When cubic Ba₄ZnGa₁₂Ge₄P₆ in I4̄3m, No. 217 (temperature: 600, bands: hse06, carriers: electrons, doping: 19) is calculated with AMSET without the carriers' screening of phonons (r2SCAN's bands fitted to HSE06's, with spin-orbit coupling), the thermoelectric power from AMSET for 10¹⁹ electrons/cm³ at 600 K is -421 uV/K, the n-type PF_max at 600 K calculated with AMSET is 28.1 μW/(cm K²), the maximum n-type power factor along the best axis at 600 K (AMSET) is 28.1 μW/(cm K²), the AMSET n-type PF_best/PF_worst at 600 K and the optimal doping for the best axis is 1.0 and the peak dimensionless figure of merit for electron carriers at 600 K with an assumed phonon thermal conductivity κph is 0.99. We ran AMSET without the carriers' screening of phonons (r2SCAN's bands fitted to HSE06's, with spin-orbit coupling) on monoclinic SnGeSe₂ in P2₁/c, No. 14 (temperature: 600, bands: hse06, carriers: electrons, doping: 19) and found that its thermoelectric power from AMSET for 10¹⁹ electrons/cm³ at 600 K is -388 uV/K, its n-type PF_max at 600 K calculated with AMSET is 40.3 μW/(cm K²), its maximum n-type power factor along the best axis at 600 K (AMSET) is 81.1 μW/(cm K²), its AMSET n-type PF_best/PF_worst at 600 K and the optimal doping for the best axis is 5.2 and its peak dimensionless figure of merit for electron carriers at 600 K with an assumed phonon thermal conductivity κph is 1.22. We ran AMSET without the carriers' screening of phonons (r2SCAN's bands fitted to HSE06's, with spin-orbit coupling) on trigonal Li₃BaYMg₂Sb₄ in P3m1, No. 156 (temperature: 600, bands: hse06, carriers: electrons, doping: 19) and found that its thermoelectric power from AMSET for 10¹⁹ electrons/cm³ at 600 K is -435 uV/K, its n-type PF_max at 600 K calculated with AMSET is 21.0 μW/(cm K²), its maximum n-type power factor along the best axis at 600 K (AMSET) is 31.5 μW/(cm K²), its AMSET n-type PF_best/PF_worst at 600 K and the optimal doping for the best axis is 1000 and its peak dimensionless figure of merit for electron carriers at 600 K with an assumed phonon thermal conductivity κph is 0.83. We ran AMSET without the carriers' screening of phonons (r2SCAN's bands fitted to HSE06's, with spin-orbit coupling) on orthorhombic Rb₂PtSe₂ in Immm, No. 71 (temperature: 600, bands: hse06, carriers: electrons, doping: 19) and found that its thermoelectric power from AMSET for 10¹⁹ electrons/cm³ at 600 K is -493 uV/K, its n-type PF_max at 600 K calculated with AMSET is 12.1 μW/(cm K²), its maximum n-type power factor along the best axis at 600 K (AMSET) is 23.5 μW/(cm K²), its AMSET n-type PF_best/PF_worst at 600 K and the optimal doping for the best axis is 327.9 and its peak dimensionless figure of merit for electron carriers at 600 K with an assumed phonon thermal conductivity κph is 0.54. We ran AMSET, without screening, in r2SCAN with spin-orbit coupling on ZnSb2 in P41212 (temperature: 600, carriers: electrons, doping: 19) and found that its thermoelectric power from AMSET for 10¹⁹ electrons/cm³ at 600 K is -473 uV/K. We ran AMSET without the carriers' screening of phonons (r2SCAN's bands fitted to HSE06's, with spin-orbit coupling) on monoclinic TeSe₂ in C2, No. 5 and found that its thermoelectric power from AMSET for 10¹⁹ electrons/cm³ at 600 K is -251 uV/K, its 1/τ_POP (electrons, pure crystal, 600 K) is 28.5 per ps, its relative contribution of polar optical phonons to electron scattering in the pure crystal at 600 K is 60 % and its electron conductivity σn at 600 K (10¹⁹ electrons/cm³, AMSET) is 198 S/cm. When monoclinic PbSnS₂ in P2₁/m, No. 11 (temperature: 600, bands: hse06, carriers: electrons, doping: 19) is calculated with AMSET without the carriers' screening of phonons (r2SCAN's bands fitted to HSE06's, with spin-orbit coupling), the thermoelectric power from AMSET for 10¹⁹ electrons/cm³ at 600 K is -306 uV/K, the n-type PF_max at 600 K calculated with AMSET is 20.0 μW/(cm K²), the maximum n-type power factor along the best axis at 600 K (AMSET) is 37.7 μW/(cm K²), the AMSET n-type PF_best/PF_worst at 600 K and the optimal doping for the best axis is 3.8 and the peak dimensionless figure of merit for electron carriers at 600 K with an assumed phonon thermal conductivity κph is 0.58. We ran AMSET without the carriers' screening of phonons (r2SCAN's bands fitted to HSE06's, with spin-orbit coupling) on BiSbSe4 in Cm (temperature: 600, bands: hse06, carriers: electrons, doping: 19) and found that its thermoelectric power from AMSET for 10¹⁹ electrons/cm³ at 600 K is -394 uV/K, its n-type PF_max at 600 K calculated with AMSET is 12.5 μW/(cm K²), its maximum n-type power factor along the best axis at 600 K (AMSET) is 21.0 μW/(cm K²), its AMSET n-type PF_best/PF_worst at 600 K and the optimal doping for the best axis is 4.0 and its peak dimensionless figure of merit for electron carriers at 600 K with an assumed phonon thermal conductivity κph is 0.56. When hexagonal Ba₂YMgSb₃ in P6₃/mmc, No. 194 (temperature: 600, bands: hse06, carriers: electrons, doping: 19) is calculated with AMSET without the carriers' screening of phonons (r2SCAN's bands fitted to HSE06's, with spin-orbit coupling), the thermoelectric power from AMSET for 10¹⁹ electrons/cm³ at 600 K is -325 uV/K, the n-type PF_max at 600 K calculated with AMSET is 12.6 μW/(cm K²), the maximum n-type power factor along the best axis at 600 K (AMSET) is 18.1 μW/(cm K²), the AMSET n-type PF_best/PF_worst at 600 K and the optimal doping for the best axis is 12.5 and the peak dimensionless figure of merit for electron carriers at 600 K with an assumed phonon thermal conductivity κph is 0.54. We ran AMSET without the carriers' screening of phonons (r2SCAN's bands fitted to HSE06's, with spin-orbit coupling) on PdBr2 in P21/c and found that its thermoelectric power from AMSET for 10¹⁹ electrons/cm³ at 600 K is -538 uV/K and its 1/τ_POP (electrons, pure crystal, 600 K) is 83.2 per ps. We ran AMSET without the carriers' screening of phonons (r2SCAN's bands fitted to HSE06's, with spin-orbit coupling) on tetragonal Ba₄PtP₂ in I4̄2d, No. 122 (temperature: 600, bands: hse06, carriers: electrons, doping: 19) and found that its thermoelectric power from AMSET for 10¹⁹ electrons/cm³ at 600 K is -376 uV/K, its n-type PF_max at 600 K calculated with AMSET is 9.9 μW/(cm K²), its maximum n-type power factor along the best axis at 600 K (AMSET) is 25.6 μW/(cm K²), its AMSET n-type PF_best/PF_worst at 600 K and the optimal doping for the best axis is 12.5 and its peak dimensionless figure of merit for electron carriers at 600 K with an assumed phonon thermal conductivity κph is 0.44.